First-principles data

Task: estimate the r2SCAN+rVV10//rev-vdW-DF2 result for the reaction Co(CO)₄* → Co(CO)₃* + CO* on Co/Si-terminated CoSi(100) precovered with 6.8 Cl per nm² (lateral cell area: 1.17 nm²) (remark: the same calculation in rev-vdW-DF2 missed its lab check on clean surfaces' barriers; the surface itself rearranges; the layer rearranges into a higher form than its reference, and a lower one may exist; the slab's lower magnetic state isn't used; the clean surface's value is doubtful).
Answer: coverage-induced shift of the transition-state energy from its clean-surface value, both relative to the gas phase 0.95 eV

Q: What does r2SCAN+rVV10//rev-vdW-DF2 give for the reaction Ru(CH2CHCHCH2)(PhEt)* → Ru(CH2CHCHCH)(PhEt)* + H* on Ru(0001) precovered with 1.3 PhEt per nm² (1.59 nm² cell, PhEt: ethylbenzene) (remark: the same calculation in rev-vdW-DF2 missed its lab check on clean surfaces' barriers)?
A: The coverage-induced shift of the transition-state energy from its clean-surface value, both relative to the gas phase is 0.76 eV.

Task: estimate the RPBE//rev-vdW-DF2 result for the reaction AlH3(N(CH3)3)* → AlH2(N(CH3)3)* + H* on Al-terminated θ-CuAl2(001) precovered with 1.1 iPr-amd per nm² (1.83 nm² cell, iPr-amd: N,N'-diisopropylacetamidinate) (remark: the saddle is mainly another motion than the bond's breaking; the clean surface's cell may differ in width).
Answer: coverage-induced shift of the transition-state energy from its clean-surface value, both relative to the gas phase 0.59 eV

Q: What does r2SCAN+rVV10//rev-vdW-DF2 give for the reaction Ir(Me-amd)(CO)2* → Ir(Me-amd)(CO)* + CO* on Ir(111) precovered with 11.2 Al per nm² (1.61 nm² cell, Me-amd: N,N'-dimethylacetamidinate) (remark: the same calculation in rev-vdW-DF2 missed its lab check on clean surfaces' barriers; the barrier may be far too high, as the path may not begin at the reactant's lowest pose; the surface itself rearranges; the search may have missed a lower arrangement of the layer; it binds differently on the clean surface)?
A: The coverage-induced shift of the transition-state energy from its clean-surface value, both relative to the gas phase is 1.25 eV.

Task: estimate the r2SCAN+rVV10//rev-vdW-DF2 result for SiHCl₃* dissociation to SiHCl₂* + Cl* on the (111) face of Si-terminated C54 TiSi₂ carrying 10.3 Cl per nm² (lateral cell area: 1.36 nm²) (remark: the same calculation in rev-vdW-DF2 missed its lab check on clean surfaces' barriers; the layer has a lower arrangement that the search missed; the surface itself rearranges; counts from the reactant's rearranged layer; the top may be too high, as its layer is in a higher form than the reactant's; may include a further rebuilding of the surface; the clean surface's value is doubtful).
Answer: coverage-induced shift of the transition-state energy from its clean-surface value, both relative to the gas phase 1.79 eV

Q: What does RPBE//rev-vdW-DF2 give for the decomposition of surface-bound H₂ to 2 surface-bound hydrogen atoms on Mo(321) already carrying 10.8 O per nm² (lateral cell area: 1.11 nm²) (remark: the clean surface's value is doubtful)?
A: The coverage-induced shift of the transition-state energy from its clean-surface value, both relative to the gas phase is 0.31 eV.